First-principles data

Compound, System, Method, Remark, Result
underdense amorphous InGaZnO4 of density 5.24 g/cm³, "Ga atom (bonded to 4 O; 2.97 Å from the defect) at an O vacancy holding one H (charge -1; as H on metal; the missing O was bonded to 2 In and 2 Zn; nearest metals Zn at 2.1 Å, In at 2.2 Å, In at 2.3 Å, Zn at 2.3 Å and Ga at 3.4 Å)", LAK on r2SCAN geometries, "such values missed their lab check; a learned potential made the glass; it may ionize in a larger cell; metals trap two of the electrons, and in HSE06 such forms are almost never as stable as charge +1", ⁷¹Ga quadrupolar coupling constant C_Q 15.1 MHz
a-InGaZnO (In:Ga:Zn = 2:3:1), "Ga atom (bonded to 4 O at 1.81 to 1.87 Å), non-defective cell, melt-quench realization 2", r2SCAN, such values missed their lab check; a learned potential made the glass, ⁷¹Ga quadrupolar coupling constant C_Q 13.3 MHz; EFG asymmetry parameter η 0.47
a-InGaZnO (In:Ga:Zn = 4:1:1), "Ga atom (bonded to 4 O; to 5 O without the defect; 2.85 Å from the defect) at an O vacancy (charge 0; the missing O was bonded to 2 In and 1 Ga; nearest metals In at 1.6 Å, In at 1.8 Å, Ga at 2.8 Å, In at 3.2 Å and In at 3.9 Å)", r2SCAN, such values missed their lab check; a learned potential made the glass; includes a lasting rearrangement of the glass, ⁷¹Ga quadrupolar coupling constant C_Q 26.0 MHz; EFG asymmetry parameter η 0.86
amorphous In-Ga-Zn oxide (In:Ga:Zn = 1:4:1), "Ga atom (with a share of the trapped electrons; neighbours O at 1.84, 1.86 and 1.92 Å; nearest metal In at 2.59 Å; 2.91 Å from the defect) at an O vacancy holding one H (charge -1; as H on metal; the missing O was bonded to 3 Ga; nearest metals Ga at 1.8 Å, Ga at 2.0 Å, Ga at 2.3 Å, In at 2.8 Å and Ga at 2.9 Å)", r2SCAN, "such values missed their lab check; a learned potential made the glass; metals trap two of the electrons, and in HSE06 such forms are almost never as stable as charge +1; includes a lasting rearrangement of the glass", ⁷¹Ga quadrupolar coupling constant C_Q -13.3 MHz; EFG asymmetry parameter η 0.44
a-InGaZnO (In:Ga:Zn = 1:1:2), "Ga atom (bonded to 4 O; 3.05 Å from the defect) at interstitial H (charge -1; as H on metal; nearest metals Zn at 1.7 Å, In at 2.0 Å, Zn at 2.5 Å, Ga at 3.1 Å and Zn at 3.1 Å)", LAK on r2SCAN geometries, "such values missed their lab check; a learned potential made the glass; usually not the lowest form at this charge; the sign means little, as η is near 1", ⁷¹Ga quadrupolar coupling constant C_Q 16.1 MHz
amorphous Ga2O3, "Ga atom (bonded to 5 O at 1.85 to 2.09 Å), defect-free, quenched sample 4", r2SCAN, "such values missed their lab check; a learned potential made the glass; the sign means little, as η is near 1", ⁷¹Ga quadrupolar coupling constant C_Q -9.1 MHz; EFG asymmetry parameter η 0.96
a-InGaZnO (In:Ga:Zn = 2:2:1), "Ga atom (bonded to 5 O at 1.88 to 1.98 Å), non-defective cell, melt-quench realization 3", LAK on r2SCAN geometries, such values missed their lab check; a learned potential made the glass, ⁷¹Ga quadrupolar coupling constant C_Q -8.1 MHz
a-InGaZnO (In:Ga:Zn = 1:2:1), "Ga atom (bonded to 4 O; 2.61 Å from the defect) at interstitial H (charge -1; as a hydroxyl; nearest metals Ga at 2.5 Å, Ga at 2.6 Å, Ga at 2.6 Å, In at 2.7 Å and Ga at 3.4 Å)", HSE06 on r2SCAN geometries, "such values missed their lab check; a learned potential made the glass; metals trap two of the electrons, and in HSE06 such forms are almost never as stable as charge +1; includes a lasting rearrangement of the glass", ⁷¹Ga quadrupolar coupling constant C_Q 21.5 MHz
amorphous In-Ga oxide (In:Ga = 1:5), "Ga atom (bonded to 4 O; to 5 O without the defect; 2.08 Å from the defect) at an O vacancy holding one H (charge -1; as H on metal; the missing O was bonded to 3 Ga; nearest metals Ga at 1.6 Å, In at 1.8 Å, Ga at 2.1 Å, Ga at 3.1 Å and Ga at 3.4 Å)", LAK on r2SCAN geometries, "such values missed their lab check; a learned potential made the glass; metals trap two of the electrons, and in HSE06 such forms are almost never as stable as charge +1", ⁷¹Ga quadrupolar coupling constant C_Q -14.0 MHz
amorphous Ga-Zn oxide (Ga:Zn = 2:1), "Ga atom (bonded to 4 O; 3.76 Å from the defect) at an O vacancy holding one H (charge -1; as H on metal; the missing O was bonded to 2 Ga and 1 Zn; nearest metals Ga at 1.3 Å, Ga at 2.0 Å, Zn at 2.1 Å, Ga at 3.1 Å and Ga at 3.3 Å)", LAK on r2SCAN geometries, "such values missed their lab check; a learned potential made the glass; metals trap two of the electrons, and in HSE06 such forms are almost never as stable as charge +1", ⁷¹Ga quadrupolar coupling constant C_Q 21.9 MHz
a-In-Ga-O (cation ratio In:Ga = 1:1), "Ga atom (bonded to 4 O at 1.82 to 1.95 Å), non-defective cell, melt-quench realization 1", LAK on r2SCAN geometries, such values missed their lab check; a learned potential made the glass, ⁷¹Ga quadrupolar coupling constant C_Q -25.3 MHz
a-InGaZnO (In:Ga:Zn = 10:1:1), "Ga atom (bonded to 5 O; 3.07 Å from the defect) at interstitial H (charge -1; as H on metal; nearest metals In at 1.8 Å, In at 1.9 Å, Ga at 3.1 Å, Ga at 3.3 Å and In at 3.3 Å)", HSE06 on r2SCAN geometries, such values missed their lab check; a learned potential made the glass; usually not the lowest form at this charge; includes a lasting rearrangement of the glass, ⁷¹Ga quadrupolar coupling constant C_Q -9.4 MHz
a-InGaZnO (In:Ga:Zn = 3:1:2), "Ga atom (bonded to 5 O at 1.84 to 2.24 Å), non-defective cell, melt-quench realization 4", r2SCAN with semicore states, such values missed their lab check; a learned potential made the glass, ⁷¹Ga quadrupolar coupling constant C_Q 24.4 MHz
amorphous In-Ga-Zn oxide (In:Ga:Zn = 1:3:6), "Ga atom (with a share of the trapped electrons; neighbours O at 1.80, 1.81 and 1.83 Å; nearest metal Zn at 3.08 Å; 2.48 Å from the defect) at an O vacancy (charge 0; the missing O was bonded to 1 Ga and 3 Zn; nearest metals Zn at 1.4 Å, Zn at 1.6 Å, Zn at 2.0 Å, Ga at 2.5 Å and Zn at 2.9 Å)", LAK on r2SCAN geometries, such values missed their lab check; a learned potential made the glass, ⁷¹Ga quadrupolar coupling constant C_Q 56.4 MHz; EFG asymmetry parameter η 0.26
amorphous In-Ga-Zn oxide (In:Ga:Zn = 1:3:2), "Ga atom (bonded to 4 O; 3.06 Å from the defect) at an O vacancy holding two H (charge +2; as one H on metal and a hydroxyl; the missing O was bonded to 2 Ga and 1 Zn; nearest metals Ga at 1.7 Å, Zn at 1.9 Å, Ga at 2.5 Å, Ga at 3.1 Å and In at 3.5 Å)", HSE06 on r2SCAN geometries, such values missed their lab check; a learned potential made the glass, ⁷¹Ga quadrupolar coupling constant C_Q 13.2 MHz
amorphous In-Ga oxide (In:Ga = 1:2), "Ga atom (bonded to 5 O; 3.60 Å from the defect) at an O vacancy holding two H (charge +2; as one H on metal and a hydroxyl; the missing O was bonded to 4 Ga; nearest metals Ga at 1.8 Å, Ga at 2.0 Å, Ga at 2.2 Å, Ga at 2.2 Å and Ga at 3.3 Å)", HSE06 on r2SCAN geometries, such values missed their lab check; a learned potential made the glass, ⁷¹Ga quadrupolar coupling constant C_Q -23.8 MHz